When wurtzite AlN with La on 33.3% of the cation sites ((0001) film at -2% biaxial strain, one quasi-random Al32La16N48 cell) is calculated with r2SCAN+rVV10, the Q_Bader(Al), mean is 2.47 e, the Q_Bader(La), mean is 1.78 e and the Q_Bader(N), mean is -2.24 e.

When Ca/Hf co-substituted wurtzite AlN with cation-site fractions of 8.33% Ca and 8.33% Hf ((0001) growth plane, +2% biaxial strain, disorder represented by a single quasi-random Al40Ca4Hf4N48 supercell) is calculated with r2SCAN+rVV10, the Q_Bader(Al), mean is 2.49 e, the Q_Bader(Ca), mean is 1.44 e, the Q_Bader(Hf), mean is 2.35 e and the Q_Bader(N), mean is -2.39 e.